DFT results

## anatase TiO2 (I41/amd), Co on Ti's site, net spin 1 μB at charge 0 and 2 μB at charge -1, in a metastable form at charge -1
HSE06 results
remark: the same atoms are lower as another defect; a lower electronic state was found; such energies were too low in their lab check
vertical emission energy for radiative electron capture at charge state 0: 1.26 eV
Franck-Condon photoionization energy for electron release from charge -1: 3.27 eV

## InGaZnO4 (P2/m), W on In's site next to interstitial O, with its cations ordered, on the In site with 6 O neighbours at a mean 2.19 Å, net spin 1 μB at charge +2 and 0 μB at charge +1, in a metastable form at charge +1
HSE06 results
remark: one charge is never the lowest (negative U); such energies were too low in their lab check
vertical emission energy for radiative electron capture at charge state +2: 0.51 eV
vertical photoionization energy for hole emission from charge state +2: 2.51 eV

## β-Ga2O3 (C2/m), Pd on Ga's site, on the Ga site with 6 O neighbours at a mean 2.00 Å, net spin 1 μB at charge 0 and 2 μB at charge -1
r2SCAN results
remark: the host also self-traps holes; such energies were too low in their lab check
vertical emission energy for radiative hole capture at charge state -1: 1.37 eV

## 4H-SiC (P63mc), Ge on Si's site next to a vacancy of Si, on the hexagonal site of Si and the hexagonal site of Si, net spin 2 μB at charge 0 and 3 μB at charge -1, in a metastable form at charge 0
DD-r2SCAN results
remark: the same atoms are lower as another defect; may be a broken-symmetry spin state; the pair isn't bound at some charges; such values missed their lab check
vertical emission energy for radiative electron capture at charge state 0: 1.80 eV
Franck-Condon photoionization energy for electron release from charge -1: 2.28 eV
vertical emission energy for radiative hole capture at charge state -1: 1.23 eV
vertical photoionization energy for hole emission from charge state 0: 1.71 eV

## cubic Y2O3 (Ia-3), nitrogen dopant on an oxygen site (N(O)), M_tot = 1 μ_B at q = +4, M_tot = 2 μ_B at q = +3, metastable state at q = +3
HISS results
remark: it has rearranged away from the named sites; one charge is never the lowest (negative U); a lower electronic state was found; the host also self-traps holes; such values missed their lab check
vertical emission energy for radiative hole capture at charge state +3: 2.31 eV
vertical photoionization energy for hole emission from charge state +4: 4.58 eV

## monoclinic HfO2 (P21/c), aluminum–aluminum defect pair (Al(Hf)–Al(Hf)), total spin moment of 2 μB in the +2 charge state and 1 μB in the +1 charge state
HISS results
remark: the same atoms are lower as another defect; such values missed their lab check
vertical emission energy for radiative electron capture at charge state +2: 3.99 eV

## Si-I, bismuth–bismuth defect pair (Bi(Si)–Bi(Si)), total spin moment of 0 μB in the +2 charge state and 1 μB in the +1 charge state
HISS results
remark: one charge is never the lowest (negative U); the pair isn't bound at some charges; such values missed their lab check
vertical emission energy for radiative electron capture at charge state +2: 0.33 eV
Franck-Condon photoionization energy for electron release from charge +1: 0.35 eV
vertical emission energy for radiative hole capture at charge state +1: 1.06 eV
vertical photoionization energy for hole emission from charge state +2: 1.09 eV

## hexagonal BN, antisite boron on the nitrogen sublattice (B(N)), total spin moment of 0 μB in the 0 charge state and 1 μB in the -1 charge state
HISS results
remark: such values missed their lab check
vertical emission energy for radiative electron capture at charge state 0: 1.97 eV
Franck-Condon photoionization energy for electron release from charge -1: 2.77 eV
vertical emission energy for radiative hole capture at charge state -1: 3.49 eV
vertical photoionization energy for hole emission from charge state 0: 4.29 eV

## zinc-blende InP, antisite indium on the phosphorus sublattice (In(P)), total spin moment of 0 μB in the +4 charge state and 1 μB in the +3 charge state
r2SCAN results
remark: one charge is never the lowest (negative U); one charge would lose its carrier to a band; such energies were too low in their lab check
vertical emission energy for radiative electron capture at charge state +4: 0.52 eV
vertical photoionization energy for hole emission from charge state +4: 0.51 eV

## α-quartz GeO2 (P3121), sulfur dopant on an oxygen site (S(O)), total spin moment of 1 μB in the +1 charge state and 0 μB in the 0 charge state
HISS results
remark: the same atoms are lower as another defect; such values missed their lab check
vertical emission energy for radiative electron capture at charge state +1: 3.60 eV
Franck-Condon photoionization energy for electron release from charge 0: 5.74 eV
vertical emission energy for radiative hole capture at charge state 0: 1.17 eV
vertical photoionization energy for hole emission from charge state +1: 3.31 eV

## bixbyite In2O3, zinc dopant on an indium site (Zn(In)), 6-fold O-coordinated In site, mean distance 2.19 Å, total magnetic moment 1 μB for q = 0 and 0 μB for q = -1, metastable configuration for q = 0
HISS results
remark: the same atoms are lower as another defect; the host also self-traps holes; such values missed their lab check
vertical emission energy for radiative hole capture at charge state -1: 0.29 eV
vertical photoionization energy for hole emission from charge state 0: 2.75 eV

## ZB GaAs, vacancy–oxygen defect pair (V(As)–O(As)), M_tot = 0 μ_B at q = +2, M_tot = 1 μ_B at q = +1, metastable state at q = +2
HISS results
remark: one charge is never the lowest (negative U); such values missed their lab check
vertical emission energy for radiative electron capture at charge state +2: 0.63 eV
Franck-Condon photoionization energy for electron release from charge +1: 1.59 eV
vertical emission energy for radiative hole capture at charge state +1: 0.13 eV
vertical photoionization energy for hole emission from charge state +2: 1.09 eV

## hexagonal GaN, magnesium–beryllium defect pair (Mg(Ga)–Be(Ga)), total spin moment of 1 μB in the +1 charge state and 0 μB in the 0 charge state
DD-r2SCAN results
remark: one charge is never the lowest (negative U); the spin is unsure; such values missed their lab check
vertical emission energy for radiative electron capture at charge state +1: 1.81 eV
vertical photoionization energy for hole emission from charge state +1: 1.88 eV

## B4 ZnO, hydrogen–indium defect pair (H(i)–In(Zn)), M_tot = 1 μ_B at q = +1, M_tot = 0 μ_B at q = 0, metastable state at q = +1
r2SCAN results
remark: one charge is never the lowest (negative U); the pair isn't bound at some charges; such energies were too low in their lab check
vertical emission energy for radiative electron capture at charge state +1: 0.11 eV
vertical photoionization energy for hole emission from charge state +1: 1.15 eV

## α-quartz SiO2, hydrogen–phosphorus defect pair (H(i)–P(Si)), M_tot = 1 μ_B at q = +1, M_tot = 0 μ_B at q = 0, metastable state at q = 0
DD-r2SCAN results
remark: it has rearranged away from the named sites; one charge is never the lowest (negative U); such values missed their lab check
vertical emission energy for radiative electron capture at charge state +1: 3.84 eV
Franck-Condon photoionization energy for electron release from charge 0: 7.97 eV
vertical emission energy for radiative hole capture at charge state 0: 2.61 eV
vertical photoionization energy for hole emission from charge state +1: 6.74 eV

## rutile SnO2 (P42/mnm), calcium dopant on a tin site (Ca(Sn)), total spin moment of 3 μB in the +1 charge state and 2 μB in the 0 charge state
r2SCAN results
remark: the spin is unsure; a lower electronic state was found; one charge would lose its carrier to a band; such energies were too low in their lab check
vertical emission energy for radiative electron capture at charge state +1: 1.69 eV
vertical photoionization energy for hole emission from charge state +1: 0.09 eV